First-principles data

## Si(001)-(2×1) surface terminated with hydrogen except at the reaction site, band of the Si-Si stretch of SiH3 bonded to Si (mixed with the motion of the slab's own bonds; 2 modes per cell) at the reacting site after the step Si2H6(g) → SiH3* + SiH3* (at the two atoms of one dimer (bare Si and bare Si)), lateral cell size 2.4 nm²
PBEsol results
remark: not checked against measurements; the product may have lower forms
IR intensity per cell with the field normal to the surface: 0.1 km/mol